Calculated properties

Compound & Symmetry & Functional & Remark & E$_{mix}$ (ref. ZrTiS$_{4}$ and ZrTiSe$_{4}$, both Cmmm) [meV per atom] \\
\hline
ordered Zr$_{0.5}$Ti$_{0.5}$Se$_{1.5}$S$_{0.5}$ & Amm2, No. 38 & MACE-MPA-0 (machine-learned potential) & doubtful: the cell and its end members may not have kept one structure & -5.263 \\